Calculated properties

* NbMn2Ga (No. 225), spins alternating (110) planes: HSE12 D(E) averaged from about 0.4 eV below to about 0.4 eV above EF 0.341 states/eV per atom, highest spin moment of any atom 4.031 Bohr magnetons, energy relative to the FM-initialized state 341.0 meV per Mn atom
* IrWO4 (No. 109): vdW-DF-cx D(E) averaged from about 0.4 eV below to about 0.4 eV above EF 0.461 states/eV per atom
* SnSi2 (No. 53), +3% uniaxial strain along [010]: DFT-r2SCAN D(E) averaged from about 0.4 eV below to about 0.4 eV above EF 0.136 states/eV per atom, elastic strain energy 6.496 meV per atom, uniaxial stress (tension positive) 2.806 GPa
* W4Ge3Si5 (Cm), +2.4% biaxial strain in the (010) plane: AM05 D(E) averaged from about 0.4 eV below to about 0.4 eV above EF 0.208 states/eV per atom, elastic strain energy 26.38 meV per atom, average in-plane stress (tensile positive) 11.57 GPa
* Sr3Ag2Zn2P4 (No. 164), +2.4% biaxial strain in the (10-10) plane: vdW-DF-cx D(E) averaged from about 0.4 eV below to about 0.4 eV above EF 0.084 states/eV per atom
* dinickel boride (Ni2B) (No. 71), at 4 GPa: BLYP D(E) averaged from about 0.4 eV below to about 0.4 eV above EF 0.413 states/eV per atom
* Ti3Te4 (No. 176), on the lattice of Sb3Te4: DFT-r2SCAN D(E) averaged from about 0.4 eV below to about 0.4 eV above EF 1.163 states/eV per atom
* OsSb6O12 (No. 148): DFT (LDA) D(E) averaged from about 0.4 eV below to about 0.4 eV above EF 0.317 states/eV per atom
* Ag7AuCd2Sb (No. 8): DFT-r2SCAN D(E) averaged from about 0.4 eV below to about 0.4 eV above EF 0.257 states/eV per atom
* W5Co2Ni5 (No. 12): DFT-r2SCAN D(E) averaged from about 0.4 eV below to about 0.4 eV above EF 0.917 states/eV per atom
* HfCuPb (No. 62), -1% biaxial strain in the (100) plane: DFT-PBEsol D(E) averaged from about 0.4 eV below to about 0.4 eV above EF 0.536 states/eV per atom, elastic strain energy 1.902 meV per atom, average in-plane stress (tensile positive) -1.617 GPa
* MnCo7 (No. 123): DFT-HSE06 D(E) averaged from about 0.4 eV below to about 0.4 eV above EF 0.299 states/eV per atom, DOS spin polarization near EF -26.98 %, highest spin moment of any atom 4.153 Bohr magnetons
* TaWO5 (No. 15): DFT-PBEsol D(E) averaged from about 0.4 eV below to about 0.4 eV above EF 0.379 states/eV per atom
* triiron silicide (Fe3Si) (No. 225), spins ferromagnetic: DFT-r2SCAN D(E) averaged from about 0.4 eV below to about 0.4 eV above EF 0.692 states/eV per atom, DOS spin polarization near EF -47.77 %, highest spin moment of any atom 2.717 Bohr magnetons [lab value: Fe3Si (Cu2MnAl type, Fm-3m): ordered moment 2.15 μB (for Fe, Fe II site)]
* TaWRh4Ni2 (No. 5): DFT-HSE06 D(E) averaged from about 0.4 eV below to about 0.4 eV above EF 0.441 states/eV per atom
* MgFeCl6 (No. 148), no spin: DFT-PBEsol D(E) averaged from about 0.4 eV below to about 0.4 eV above EF 0.878 states/eV per atom, ΔE relative to the FM-initialized calculation 368.8 meV per Fe atom